{"formula": "Pt3Cd", "sg": "Cmmm", "xc": "LDA", "density of states within about 0.2 eV of the Fermi level [states/eV per atom]": 0.783, "mean Fermi velocity [10⁵ m/s]": 4.799}